DFT results

formula & functional & remark & result \\
\hline
interface of KNbO$_{3}$ with PbSnO$_{3}$ on a (001) SrZrO$_{3}$ substrate & a dielectric-dependent hybrid + SOC & this method failed a lab check: barrier for electrons & barrier height for electrons going from KNbO$_{3}$ to PbSnO$_{3}$ 0.492 eV \\
interface of SiSn (Sn content 6.25%) with Si on a (001) Si$_{0.9375}$Sn$_{0.0625}$ substrate & HSE06 + SOC & - & barrier height for electrons going from Si$_{0.9375}$Sn$_{0.0625}$ to Si -0.139 eV; barrier height for holes going from Si$_{0.9375}$Sn$_{0.0625}$ to Si 0.0982 eV; calculated band gap E$_{g}$ of Si$_{0.9375}$Sn$_{0.0625}$ 0.959 eV; calculated band gap E$_{g}$ of Si 0.918 eV \\
interface of MgSSe (Se content 43.75%) with ZnSTe (Te content 50%) on a (001) ZnSe substrate & HSE06 + SOC & - & barrier height for electrons going from MgS$_{0.5625}$Se$_{0.4375}$ to ZnS$_{0.5}$Te$_{0.5}$ -0.0495 eV; barrier height for holes going from MgS$_{0.5625}$Se$_{0.4375}$ to ZnS$_{0.5}$Te$_{0.5}$ -1.64 eV; calculated band gap E$_{g}$ of MgS$_{0.5625}$Se$_{0.4375}$ 3.84 eV; calculated band gap E$_{g}$ of ZnS$_{0.5}$Te$_{0.5}$ 2.15 eV \\
interface of InAlAs (In content 43.75%) with Al$_{0.75}$Ga$_{0.25}$As$_{0.4375}$Sb$_{0.5625}$ on a (001) InAs$_{0.375}$P$_{0.625}$ substrate & HSE06 + SOC & - & barrier height for electrons going from In$_{0.4375}$Al$_{0.5625}$As to Al$_{0.75}$Ga$_{0.25}$As$_{0.4375}$Sb$_{0.5625}$ 0.456 eV; barrier height for holes going from In$_{0.4375}$Al$_{0.5625}$As to Al$_{0.75}$Ga$_{0.25}$As$_{0.4375}$Sb$_{0.5625}$ -0.354 eV; calculated band gap E$_{g}$ of In$_{0.4375}$Al$_{0.5625}$As 1.38 eV; calculated band gap E$_{g}$ of Al$_{0.75}$Ga$_{0.25}$As$_{0.4375}$Sb$_{0.5625}$ 1.48 eV \\
interface of In$_{0.1875}$Al$_{0.0625}$Ga$_{0.75}$As with InGaAs (In content 37.5%) on a (001) GaAs substrate & HSE06 + SOC & - & barrier height for electrons going from In$_{0.1875}$Al$_{0.0625}$Ga$_{0.75}$As to In$_{0.375}$Ga$_{0.625}$As -0.194 eV; barrier height for holes going from In$_{0.1875}$Al$_{0.0625}$Ga$_{0.75}$As to In$_{0.375}$Ga$_{0.625}$As -0.105 eV; calculated band gap E$_{g}$ of In$_{0.1875}$Al$_{0.0625}$Ga$_{0.75}$As 1.12 eV; calculated band gap E$_{g}$ of In$_{0.375}$Ga$_{0.625}$As 0.823 eV \\
interface of In$_{0.25}$Al$_{0.1875}$Ga$_{0.5625}$As with GaAs on a (001) GaAs substrate & HSE06 + SOC & - & barrier height for electrons going from In$_{0.25}$Al$_{0.1875}$Ga$_{0.5625}$As to GaAs 0.0342 eV; barrier height for holes going from In$_{0.25}$Al$_{0.1875}$Ga$_{0.5625}$As to GaAs 0.00570 eV; calculated band gap E$_{g}$ of In$_{0.25}$Al$_{0.1875}$Ga$_{0.5625}$As 1.26 eV; calculated band gap E$_{g}$ of GaAs 1.30 eV \\
In0.4375Ga0.5625As/In0.4375Al0.5625As0.875Sb0.125 on In0.375Al0.625As(001) & HSE06 + SOC & - & barrier height for electrons going from In$_{0.4375}$Ga$_{0.5625}$As to In$_{0.4375}$Al$_{0.5625}$As$_{0.875}$Sb$_{0.125}$ 0.573 eV; barrier height for holes going from In$_{0.4375}$Ga$_{0.5625}$As to In$_{0.4375}$Al$_{0.5625}$As$_{0.875}$Sb$_{0.125}$ 0.0563 eV; calculated band gap E$_{g}$ of In$_{0.4375}$Ga$_{0.5625}$As 0.719 eV; calculated band gap E$_{g}$ of In$_{0.4375}$Al$_{0.5625}$As$_{0.875}$Sb$_{0.125}$ 1.35 eV \\
interface of Si with SiGe (Ge content 68.75%) on a (001) Si substrate & HSE06 + SOC & - & barrier height for electrons going from Si to Si$_{0.3125}$Ge$_{0.6875}$ 0.244 eV; barrier height for holes going from Si to Si$_{0.3125}$Ge$_{0.6875}$ -0.716 eV; calculated band gap E$_{g}$ of Si 1.12 eV; calculated band gap E$_{g}$ of Si$_{0.3125}$Ge$_{0.6875}$ 0.651 eV \\
interface of HgZnS (Hg content 68.75%) with HgZnSe (Hg content 6.25%) on a (001) GaAs substrate & HSE06 + SOC & - & barrier height for electrons going from Hg$_{0.6875}$Zn$_{0.3125}$S to Hg$_{0.0625}$Zn$_{0.9375}$Se 1.16 eV; barrier height for holes going from Hg$_{0.6875}$Zn$_{0.3125}$S to Hg$_{0.0625}$Zn$_{0.9375}$Se -0.122 eV; calculated band gap E$_{g}$ of Hg$_{0.6875}$Zn$_{0.3125}$S 1.04 eV; calculated band gap E$_{g}$ of Hg$_{0.0625}$Zn$_{0.9375}$Se 2.07 eV \\
interface of AlAsP (P content 62.5%) with GaAsP (P content 62.5%) on a (001) GaAs substrate & HSE06 + SOC & - & barrier height for electrons going from AlAs$_{0.375}$P$_{0.625}$ to GaAs$_{0.375}$P$_{0.625}$ 0.396 eV; barrier height for holes going from AlAs$_{0.375}$P$_{0.625}$ to GaAs$_{0.375}$P$_{0.625}$ -0.610 eV; calculated band gap E$_{g}$ of AlAs$_{0.375}$P$_{0.625}$ 1.90 eV; calculated band gap E$_{g}$ of GaAs$_{0.375}$P$_{0.625}$ 1.68 eV \\
interface of ZnCdSe (Zn content 56.25%) with Zn$_{0.8125}$Mg$_{0.1875}$S$_{0.5}$Se$_{0.375}$Te$_{0.125}$ on a (001) Zn$_{0.75}$Cd$_{0.25}$Se substrate & HSE06 + SOC & - & barrier height for electrons going from Zn$_{0.5625}$Cd$_{0.4375}$Se to Zn$_{0.8125}$Mg$_{0.1875}$S$_{0.5}$Se$_{0.375}$Te$_{0.125}$ 0.525 eV; barrier height for holes going from Zn$_{0.5625}$Cd$_{0.4375}$Se to Zn$_{0.8125}$Mg$_{0.1875}$S$_{0.5}$Se$_{0.375}$Te$_{0.125}$ 0.162 eV; calculated band gap E$_{g}$ of Zn$_{0.5625}$Cd$_{0.4375}$Se 1.79 eV; calculated band gap E$_{g}$ of Zn$_{0.8125}$Mg$_{0.1875}$S$_{0.5}$Se$_{0.375}$Te$_{0.125}$ 2.47 eV \\
interface of InAsP (P content 87.5%) with In$_{0.6875}$Al$_{0.3125}$As$_{0.25}$P$_{0.75}$ on a (001) InP substrate & HSE06 + SOC & - & barrier height for electrons going from InAs$_{0.125}$P$_{0.875}$ to In$_{0.6875}$Al$_{0.3125}$As$_{0.25}$P$_{0.75}$ 0.359 eV; barrier height for holes going from InAs$_{0.125}$P$_{0.875}$ to In$_{0.6875}$Al$_{0.3125}$As$_{0.25}$P$_{0.75}$ 0.0507 eV; calculated band gap E$_{g}$ of InAs$_{0.125}$P$_{0.875}$ 1.23 eV; calculated band gap E$_{g}$ of In$_{0.6875}$Al$_{0.3125}$As$_{0.25}$P$_{0.75}$ 1.64 eV \\